Calculated properties

mercury sulfide (P6₃/mmc, No. 194)
functional: PBE
ρ: 8.80 g/cm3
signed distance to the hull of all other phases (positive above): 302 meV per atom
atomization energy per atom: 1.47 eV/atom
D(EF): 0.41 per eV per atom
experiment: HgS (alpha, P3121): density 8.1 g/cm³ (298 K); HgS (phase not stated): cohesive energy 391 kJ/mol, or 2.03 eV per atom (heats of formation)

silver ruthenium tantalum oxide Ag₂RuTaO₆ (R3̄, No. 148)
functional: r²SCAN
highest magnetic moment on any atom: 1.36 μB
saturation magnetic polarisation Js: 0.00 T
magnitude of the spin polarisation P at the Fermi energy: 0.0 %
ferromagnetic stabilization energy relative to the lowest competing magnetic order: -121 meV per magnetic atom